With r²SCAN, we obtain for a neutral Ge monovacancy ($\mathrm{V_{Ge}}$) (next to 2 Ge and 2 Si) in Ge$_{2}$Si$_{3}$ (Imma, no. 74) (50-atom cell, Ge-rich growth conditions) an E$_{f}$ of 3.48 eV.
With HSE06, we obtain for a neutral Hf monovacancy ($\mathrm{V_{Hf}}$) in HfSc$_{2}$N$_{3}$ (P-3m1, no. 164) (24-atom supercell, referenced to the pure elements) (remark: doubtful: it includes the strain energy of another functional's geometry) an E$_{f}$ of 4.92 eV.
With PBEsol, we obtain for a neutral Mg monovacancy ($\mathrm{V_{Mg}}$) in ZnCdMgS$_{3}$ (Cm, no. 8) (36-atom supercell, referenced to the pure elements) an E$_{f}$ of 5.71 eV.
With r²SCAN, we obtain for a neutral As-on-Sb antisite ($\mathrm{As_{Sb}}$) in Ga$_{3}$As$_{2}$Sb (P-4m2, no. 115) (24-atom supercell, referenced to the pure elements) an E$_{f}$ of -0.54 eV.
With WC, we obtain for a neutral Si-on-Ga antisite ($\mathrm{Si_{Ga}}$) (4-fold site) in Ga$_{3}$BaSi (I4mm, no. 107) (45-atom supercell, referenced to the pure elements) (remark: doubtful: it includes the strain energy of another functional's geometry) an E$_{f}$ of 0.54 eV.
With LDA, we obtain for a neutral Se-on-S antisite (site 1 of 2) in Y4AgSeS2 (P2/m) (32-atom cell, from the pure elements) (remark: doubtful: it includes the strain energy of another functional's geometry) an E$_{f}$ of 0.55 eV.
Calculations on a neutral Se vacancy defect (site 2 of 3) in AsSe$_{3}$Tl (P2$_{1}$, monoclinic) (40 atoms per supercell, pure elements as reference) with HSE06 (remark: doubtful: it includes the strain energy of another functional's geometry) yield an E$_{f}$ of 0.43 eV.
Calculations on the neutral Kr interstitial ($\mathrm{Kr_{i}}$) in InAg$_{12}$Au$_{3}$ (P4/mmm, no. 123) (32-atom supercell, referenced to the pure elements) with r²SCAN+rVV10 (remark: doubtful: it includes the strain energy of another functional's geometry) yield an E$_{f}$ of 6.83 eV.
Calculations on a neutral Fe monovacancy ($\mathrm{V_{Fe}}$) in FeBaSi$_{3}$ (I4mm, no. 107) (25-atom supercell, referenced to the pure elements) with optB86b-vdW (remark: doubtful: it includes the strain energy of another functional's geometry) yield an E$_{f}$ of 0.16 eV.
Calculations on a neutral Ta-on-Ti antisite ($\mathrm{Ta_{Ti}}$) in TaTi$_{2}$B$_{6}$ (P-31m, no. 162) (54-atom supercell, referenced to the pure elements) with HSE06 (remark: doubtful: it includes the strain energy of another functional's geometry) yield an E$_{f}$ of 1.24 eV.
Calculations on a neutral S vacancy (site 1 of 7) in Mo2Re2S7Se (Pm) (24-atom cell, from the pure elements) with r²SCAN+D3(BJ)-ATM yield an E$_{f}$ of 1.72 eV.
Calculations on a neutral C monovacancy ($\mathrm{V_{C}}$) (next to 1 Hf and 5 Ta) in Ta$_{3}$HfC$_{4}$ (I4/mmm, no. 139) (32-atom supercell, referenced to the pure elements) with MACE-MPA-0 (machine-learned potential) yield an E$_{f}$ of 0.85 eV.
Calculations on a neutral Al-on-In antisite ($\mathrm{Al_{In}}$) in AlIn$_{2}$Sc$_{5}$N$_{8}$ (C222, no. 21) (48-atom supercell, referenced to the pure elements) with HSE06 (remark: doubtful: it includes the strain energy of another functional's geometry) yield an E$_{f}$ of -2.82 eV.
Calculations on the neutral Li interstitial ($\mathrm{Li_{i}}$) in Al$_{2}$GaIn$_{2}$As$_{5}$ (Imm2, no. 44) (30-atom supercell, referenced to the pure elements) with MACE-MPA-0+D3(BJ) (machine-learned potential) yield an E$_{f}$ of -0.41 eV.
With PET-MAD-S 1.6 (machine-learned potential), we obtain for the neutral N interstitial ($\mathrm{N_{i}}$) in Hf$_{3}$B$_{2}$Bi (P6$_{3}$/mmc, no. 194) (36-atom supercell, referenced to the pure elements) an E$_{f}$ of -1.64 eV.
With PBEsol, we obtain for a neutral Ta monovacancy ($\mathrm{V_{Ta}}$) in TaBi$_{2}$NaO$_{6}$ (R3, no. 146) (40-atom supercell, referenced to the pure elements) (remark: doubtful) an E$_{f}$ of 12.89 eV.